Simulation summary

compound  space group  system  functional  remark  result
chalcopyrite-ordered GaSb0.5As0.5  -  O replacing Sb  r2SCAN+rVV10 with HSE06 band edges  further charges may be stable  number of unpaired spins in charge state 0 1; number of unpaired spins in charge state -1 0.00
zircon (ZrSiO4)  -  Zr interstitial  r2SCAN with HSE06 band edges  -  number of unpaired spins in charge state -2 0.00
Bi1 Si1 Te3  R-3, no. 148  Br replacing Te  r2SCAN+rVV10 with HSE06 band edges  -  number of unpaired spins in charge state +1 0.00; number of unpaired spins in charge state 0 1; number of unpaired spins in charge state -1 0.00
SrMg2Bi2  P-3m1  O on Bi's site  r2SCAN+rVV10 with HSE06 band edges  -  number of unpaired spins in charge state +1 0.00; number of unpaired spins in charge state 0 1; number of unpaired spins in charge state -1 0.00
TiSnO3  P21/m  Nb on Ti's site  r2SCAN+rVV10 with HSE06 band edges  -  number of unpaired spins in charge state +1 0.00; number of unpaired spins in charge state 0 1; number of unpaired spins in charge state -1 0.00
anti-CdCl2-type Cs2O  -  N replacing O  r2SCAN+rVV10 with HSE06 band edges  -  number of unpaired spins in charge state +2 1; number of unpaired spins in charge state 0 1
zinc-blende MgSe  F-43m  Cu on Mg's site  r2SCAN+rVV10 with HSE06 band edges  -  number of unpaired spins in charge state +1 2; number of unpaired spins in charge state 0 1; number of unpaired spins in charge state -1 0.00
O8 P2 Sn1 Sr1  C2/c, no. 15  Al replacing Sn  r2SCAN with HSE06 band edges  further charges may be stable  number of unpaired spins in charge state 0 1; number of unpaired spins in charge state -1 0.00